Simulation summary

Within HSE, V_O near the a-SiO<sub>2</sub>/a-InGaZnO<sub>4</sub> interface, model 2 (5.4 Å into the amorphous SiO2 from interface 1, total charge 0, reaction: Si-Si + a free H atom → Si• + H-Si, or a bridge of H) (remark: one path at one site in one model; a doubtful saddle; no saddle lies above both ends; not checked against measurements) is found to have an energy of the transition state relative to the neutral site alone and a free H atom of 0.21 eV. an interface-adjacent O vacancy for o-Hf<sub>0.5</sub>Zr<sub>0.5</sub>O<sub>2</sub>(100) on a-SiO<sub>2</sub> (5.0 Å into the amorphous SiO2 from interface 1, total charge 0, reaction: Si-Si + a free H atom → Si• + H-Si, or a bridge of H) was studied in r²SCAN (remark: one path at one site in one model; may include a change elsewhere in the stack; not checked against measurements), where its energy of the transition state relative to the neutral site alone and a free H atom equals -0.07 eV and its energy of the final state relative to the neutral site alone and a free H atom equals -1.60 eV.